Simulation summary

H/diamond(100), coverage 4.0 H nm⁻², adsorbed on the clean 2×1 reconstruction with symmetric dimers, removal of one surface atom as CH(g), surface unit cell of 1.01 nm² | rev-vdW-DF2//r2SCAN+rVV10 (remark: not checked against measurements; an upper bound; its electronic state is in doubt; r2SCAN+rVV10's magnetism here may be an artefact) | energy cost of removal at the easiest site found, with any ligands abstracted from the surface: 10.57 eV
the reaction CH3N(CH3)CH2CHN(CH2)CH3* → CH3N(CH3)CH2CHN(CH2)CH2* + H* on Si-terminated NiSi2(111) | harmonic transition-state theory on optB88-vdW//rev-vdW-DF2 (remark: the same calculation in rev-vdW-DF2 missed its lab check on barriers; the barrier may be too low, as DFT didn't follow the whole path) | log10 of the forward rate constant in s⁻¹ at 200 °C: 4.8 | log10 of the forward rate constant in s⁻¹ at 300 °C: 6.2 | log10 of the forward rate constant in s⁻¹ at 400 °C: 7.2 | log10 of the backward rate constant in site⁻¹ s⁻¹ at 300 °C and unit coverages: 3.1
clean (0001) face of Al2O3 in the alpha phase, Cl atom (bonded to Zr, and to Al of the surface; Cl-Zr 2.62 Å, Cl-surface Al 2.27 Å; one of 2 alike) of intact adsorbed ZrCl4, adsorbed at an areal density of 0.73/nm² | r2SCAN ΔSCF on r2SCAN+rVV10 geometries (remark: its lab check passed, but had no case like this) | Cl 2p3/2 binding energy (referenced to the vacuum level of the adsorbate-free surface, calibrated to one measured line): 204.59 eV
pristine (101) face of TiO2 in the anatase structure, ordered monolayer of the thiol C12H23F3S (R-SH → RS* + H*, R = 12,12,12-trifluorododecyl, H* on a surface anion), molecules packed at 3.88 per nm², 3 to a cell | r2SCAN+rVV10 on rev-vdW-DF2 geometries (remark: not checked against measurements; protons moved, so the layer isn't quite the equation's product) | average reaction energy per adsorbate (uncoated surface and gas as reference, negative = favourable): -1.80 eV
an isolated pair of neutral Cd and La atoms, lowest electronic state found, relative to the separate atoms | scalar-relativistic ωB97M-V (remark: not checked against measurements) | interaction energy at a separation of 2.4 Å: 1.497 eV | interaction energy at a separation of 2.6 Å: 0.532 eV | interaction energy at a separation of 2.8 Å: 0.084 eV | interaction energy at a separation of 3 Å: -0.081 eV
CH2OH⁺ + CH2OH + 2e⁻ channel in electron ionization of gaseous HOCH2CH2OH, parent molecule: ethylene glycol | PBE0-D3(BJ)//ωB97X-D3(BJ) | minimum energy thermochemically required for the reaction at 0 K: 11.08 eV
m-hafnium oxide, Hf_i, charge +1, spin 1/2, about C1 symmetry, nucleus: O with 4 Hf at 2.12 to 2.23 Å, 4.66 Å from the atom with the most spin | r2SCAN on HSE06 geometries (remark: in a test radical the isotropic part was over 25% off the all-electron value) | isotropic hyperfine interaction with the oxygen-17 nucleus: -6.73 MHz | oxygen-17 anisotropic hyperfine constant b, defined by A∥ = a + 2b: -1.85 MHz
orthorhombic Ba3Sn5 [#63], r2SCAN-relaxed structure, b < a < c | PBEsol + Boltzmann transport with a constant mean free path (remark: the same calculation in r2SCAN missed its lab check) | apparent carrier conc. n_Hall at 295 K (from magnitude of avg. R_H): 1.88 ×10²² cm⁻³ | ratio of Hall mobility to mean free path (in nm) at 295 K: 0.847 cm²/(V s)
gas-phase ligand-exchange reaction TiF4 + SiCl4 → TiClF3 + SiCl3F | ωB97X-D3(BJ) | Ti–F interatomic distance for the bond that reacts in the first reactant: 1.74 Å | Mayer's bond order for the reacting titanium-fluorine bond in the first-listed reactant: 0.98 | atomic charge of Ti in the first reactant from Hirshfeld population analysis: 0.84 e | second reactant's reacting Si–Cl bond length: 2.02 Å | Si-Cl Mayer BO (reacting bond, reactant 2): 1.25 | Hirshfeld charge at the Si center of the second reactant: 0.34 e
gas-phase reaction Pb(NEt2)2 → Pb(NHEt)(NEt2) + C2H4 | ωB97M(2)//PBE0-D3(BJ) (remark: not checked against measurements) | reaction enthalpy at 298 K: 66.1 kJ/mol
ZrRu2 [P63/mmc], r2SCAN structure | HSE06 | ρ₀λ product along a (constant mean free path approximation): 17.7 ×10⁻¹⁶ Ω m² | ρ₀λ product along c (constant mean free path approximation): 13.7 ×10⁻¹⁶ Ω m² | resistivity × mean free path (constant MFP, based on direction-averaged conductivity): 16.1 ×10⁻¹⁶ Ω m²
single gas-phase pair of neutral Mn and In atoms, lowest electronic state found, relative to the separated-atom limit | scalar-relativistic ωB97M-V (remark: not checked against measurements) | interaction energy at a separation of 2.2 Å: 1.016 eV | interaction energy at a separation of 2.4 Å: 0.157 eV | interaction energy at a separation of 2.6 Å: -0.213 eV
β-Si3N4(0001) terminated with 6.0 NH2 and 6.0 NH groups per nm², reaction N-HfCl3* + NH3 + NH3 → N-HfCl2(NH2)* + NH3·HCl (co-reactant's ligand exchange; following N-H* + HfCl4 → N-HfCl3* + HCl; the grafted Hf is bonded to one N and three NH2 of the surface), surface cell area 1.50 nm² | transition-state theory on r2SCAN+rVV10 (remark: this method missed its lab check on barriers; the products lie above the transition state) | log₁₀ of the first-order rate constant for reaction from the adsorbed state, in s⁻¹, at 100 °C: 2.2 | log₁₀ of the first-order rate constant for reaction from the adsorbed state, in s⁻¹, at 200 °C: 3.9 | log₁₀ of the first-order rate constant for reaction from the adsorbed state, in s⁻¹, at 300 °C: 5.0 | log₁₀ of the first-order rate constant for reaction from the adsorbed state, in s⁻¹, at 400 °C: 5.8
ligand substitution in water ([Au(H2O)2]⁺ + C2H7NO ⇄ [Au(C2H7NO)(H2O)]⁺ + H2O), ligand, in any protonation state: ethanolamine | PBE0-D3(BJ)/SMD//B3LYP-D4 with no outer waters (remark: the same calculation in ωB97M-V/SMD missed its lab check; the method's mean absolute error on like measurements is 8.8 log units) | common logarithm of the equilibrium binding constant at 25 °C: 15.4
3C-silicon carbide [#216], (B_Si + B_Si) complex, charge-state-specific ground-state geometry | DD-r2SCAN (remark: not checked against measurements) | lowest principal elastic dipole moment at charge 0 (positive sign: defect expands the lattice): -20.6 eV | intermediate eigenvalue of the elastic dipole tensor in charge state 0 (positive for lattice expansion): -16.6 eV | largest principal value of the elastic dipole tensor in charge state 0 (positive for lattice expansion): -4.8 eV
diffusion of subsurface O toward the Al/Sc-terminated Al3Sc(111) surface, 4.6 O/nm² adlayer (4/cell), weakest-bound atom, 2.15–4.3 Å deep → subsurface ≤ 2.15 Å deep, most stable site of each range, rest on the surface | RPBE on rescaled rev-vdW-DF2 geometries (remark: not checked against measurements; a lower route may have been missed) | overall ΔE‡ (no ZPE correction): 0.33 eV
scission of the Si-N bond of Si(OH)3-N(SiH3)2 (a Si3N4 model cluster) by H2PO4⁻ in aqueous solution, associative attack at 1 molar etchant, with 3 more water molecules included explicitly | r2SCAN-D4/SMD//B3LYP-D4 (remark: this method missed its lab check) | Gibbs free energy of the reactant complex relative to the separated reactants at 25 °C: -0.1 kJ/mol | G_rel of the 1st TS (forming Si–O bond, 25 °C, zero at separated reactants): 34.7 kJ/mol | ΔG for forming the first intermediate, an adduct, from the separate reactants at 25 °C: 31.4 kJ/mol | Gibbs free energy of the second transition state (H transfer) relative to the separated reactants at 25 °C: 56.8 kJ/mol | ΔG(IM2) relative to isolated reactants (adduct, T = 25 °C): 22.2 kJ/mol | Gibbs free energy of TS3 (Si-N bond cleavage) relative to the separated reactants at 25 °C: 22.5 kJ/mol
gaseous Al(acac)3, name: tris(acetylacetonato)aluminium | binary-encounter-Bethe (BEB) theory on Hartree-Fock orbitals with an ωB97M-V threshold (remark: not checked against measurements) | σ_max (total electron-impact ionization): 44.4 Å² | electron energy at which the ionization cross section peaks: 82 eV
MoO2Cl2* + Al* -> MoO2Cl* + AlCl* on Mo (321) | RPBE//rev-vdW-DF2 (remark: this method puts whole depositions too far uphill) | ΔE_rxn (species adsorbed separately): -0.23 eV
Te-doped monoclinic Hf0.5Zr0.5O2 (P21/c) with 6.25% of cation sites substituted, 0 GPa, Hf15Zr15Te2O64 quasirandom supercell, single configuration | r²SCAN (remark: not checked against measurements) | one third of the trace of the optical dielectric tensor: 4.81
TiF2(OH)3(H2O)⁻ (aq), octahedral, spin multiplicity 1 | ωB97M-V/SMD//B3LYP-D4 with 12 explicit outer waters | total intrinsic atomic orbital (IAO) charge on the outer waters: -0.20 e
*OCHNCHO → *OCHNCO + *H over Cu(111) | harmonic transition-state theory on r2SCAN+rVV10//rev-vdW-DF2 (remark: the same calculation in rev-vdW-DF2 missed its lab check on barriers) | log10 of the forward rate constant in s⁻¹ at 200 °C: -0.1 | log10 of the forward rate constant in s⁻¹ at 300 °C: 2.2 | log10 of the forward rate constant in s⁻¹ at 400 °C: 3.9 | log10 of the backward rate constant in site⁻¹ s⁻¹ at 300 °C and unit coverages: 8.2
a-InZnO (In:Zn = 1:3), O atom (bonded to 2 In and 2 Zn at 1.93 to 2.24 Å), pristine structure from quench run 3 | r2SCAN with semicore states (remark: such values missed their lab check; a learned potential made the glass) | NQCC C_Q for ¹⁷O: 1.57 MHz
ZrO2 (polar orthorhombic Pca2₁) doped with Ca on 3.12% of the cation sublattice and charge-balanced by vacancies on 1.56% of O sites, uniform switching through the tetragonal structure, (111) film, ε_biax = -2%, one quasirandom Zr31CaO63 cell | r2SCAN+rVV10 (remark: not checked against measurements) | energy barrier to polarisation reversal, ΔE_b: 31.2 meV per formula unit | energy of the switched state referenced to the as-built state, dopants staying on the same sites: 20.2 meV per formula unit | switched charge density along c divided by two (P_s): 51.7 μC cm⁻² | out-of-plane spontaneous polarization: 30.8 μC cm⁻²